Calculated properties

WC run on Tl2Ag2SeS in P4mm, 1 + 1 superlattice finished: median energy of the optical transitions = 2.472 eV
TPSSh run on LiIn2AsS2 in I-4m2 finished: median energy of the optical transitions = 5.533 eV
HSE06 run on Ag2SiTeSe2 in Cmc2_1 finished: median energy of the optical transitions = 5.338 eV
HSE06 run on TiGeO4 in I4_1/a finished: median energy of the optical transitions = 7.947 eV
HSE06+BSE run on BaHgO2 in R-3m finished: median energy of the optical transitions = 7.053 eV
GGA-PBEsol run on ordered SrMg0.5Zn0.5PF in P-4m2, m/n superlattice, m = 1, n = 1 finished: median energy of the optical transitions = 4.466 eV
LDA+U run on tetragonal scheelite BiVO4 in I41/a finished: median energy of the optical transitions = 5.346 eV
TM run on Pb3SnS2Te2 in Cm finished: median energy of the optical transitions = 2.432 eV
M11-L run on Mg2C3 (dimagnesium tricarbide) in C2/m finished: median energy of the optical transitions = 4.730 eV
HSE06 run on B2AsP in P-4m2, 3 + 3 superlattice finished: median energy of the optical transitions = 6.996 eV
TM run on Rb2Pb2AsBi in P3m1 finished: median energy of the optical transitions = 2.117 eV
HSE06 run on ordered Cs0.5Rb0.5CN in Pm, m/n superlattice, m = 1, n = 1 finished: median energy of the optical transitions = 12.32 eV
HSE06 run on SrPbH2O2ClBr in P3m1, m/n superlattice, m = 1, n = 1 finished: median energy of the optical transitions = 8.897 eV
SOGGA run on cubic perovskite calcium titanium trioxide finished: median energy of the optical transitions = 5.702 eV
HSE06 run on Cs6TeSe5 in P31m finished: median energy of the optical transitions = 7.011 eV
HSE06 run on Pb3SnSeSTe2 in Pm, m/n superlattice, m = 2, n = 2 (remark: doubtful: the cells may differ in a second way, such as a distortion that only some of them made, so their differences needn't come from the stated change) finished: median energy of the optical transitions = 2.687 eV